Calculated properties

CaLa2Bi2 (space group P4/mbm, #127); r²SCAN; ρ_calc 7.12 g/cm3; formation energy with respect to competing phases 9 meV per atom; atomisation energy per atom 3.98 eV atom⁻¹; electronic DOS g(EF) 0.29 per eV per atom
F-43m BeS (110) with a Pmc2_1 ScAlN2 (110) [wurtzite (10-10)] overlayer; r²SCAN+rVV10; work of separation (WoS) 2.28 J/m²; shortest film–substrate distance 1.66 Å; interfacial dipole -2.17 eV
Pnma BiCuS2 (001) with a P4/mmm BaNb7O9 (001) overlayer; r²SCAN+rVV10; shortest film–substrate distance 2.57 Å; interfacial dipole -1.76 eV
Imma Zn2SnO4 (100) [spinel (110)] with a P-3m1 Ni2In3 (01-11) overlayer; r²SCAN+rVV10; shortest film–substrate distance 2.02 Å; interfacial dipole -0.244 eV
F-43m InP (100) with a P4_2/mnm MnO2 (110) overlayer, fit 2; r²SCAN+rVV10; shortest film–substrate distance 2.14 Å; interfacial dipole 1.37 eV
SnO on BiITe; HSE06 with r²SCAN's spin-orbit shift; calculated energy gap of BiITe 1.17 eV; calculated energy gap of SnO 3.96 eV
MgSeTe (6.25% Te)/InGaAs (37.5% In) heterostructure, coherently strained to (110)-oriented InP; HSE06+SOC (remark: this method failed a lab check: barrier for electrons); conduction band offset Ec(In0.375Ga0.625As) − Ec(MgSe0.9375Te0.0625) -1.04 eV
F-43m ZnSe(100) on P42/nmc Zn3P2(001); r²SCAN+rVV10; work of separation (WoS) 1.62 J/m²; shortest film–substrate distance 2.28 Å; interfacial dipole 1.86 eV
CaHg3 (space group P63/mmc); r²SCAN; energy liberated by reaction with solid Al 0.00 eV per Al atom; weight gain in the first step of aluminum uptake 0.0 %
Pm-3m CoAl (110) with a P6_3/mmc Hf (0001) overlayer; r²SCAN+rVV10; work of separation (WoS) 4.43 J/m²; shortest film–substrate distance 2.42 Å; contact potential difference Φ(Hf) − Φ(CoAl) -0.430 eV
Im-3m Nb(110) on I-42m Cu2HgSiTe4(001); r²SCAN+rVV10; shortest film–substrate distance 2.68 Å; interfacial dipole 0.136 eV
barium tritelluride (space group P-42_1m, #113); r²SCAN+rVV10; ΔEf -1.08 eV atom⁻¹
R-3 ZnTiO3 (0001) with a Pnma BaCO3 (100) overlayer; r²SCAN+rVV10; work of separation (WoS) 0.873 J/m²; shortest film–substrate distance 2.13 Å; interfacial dipole -0.0313 eV
P2/c InNbO4 (010) on a Pnma Sr2Ge (100) substrate; r²SCAN+rVV10 with HSE06 band edges; valence band offset Ev(InNbO4) − Ev(Sr2Ge) -3.87 eV; conduction band offset Ec(InNbO4) − Ec(Sr2Ge) 0.216 eV
P63/mmc Ti2AlN(10-10) on F-43m CdSe(110); r²SCAN+rVV10 with HSE06 band edges (remark: this method failed a lab check: a barrier's change between two metals on one substrate); φBn -0.398 eV; φBp 1.79 eV
F-43m CdSe(110) on F-43m AlP(110); r²SCAN+rVV10 with HSE06 band edges; valence band offset Ev(CdSe) − Ev(AlP) 0.113 eV; conduction band offset Ec(CdSe) − Ec(AlP) -0.762 eV